Computed values

Within DFT (PBEsol), EuPo (Fm-3m) is found to have a DOS within ~0.2 eV of E_F of 1.867 states/eV per atom, a Fermi velocity averaged over the Fermi surface of 0.615 10⁵ m/s, a spin polarisation of the electronic states near the Fermi level of 96.59 % and a maximum site-projected spin moment of 6.626 Bohr magnetons.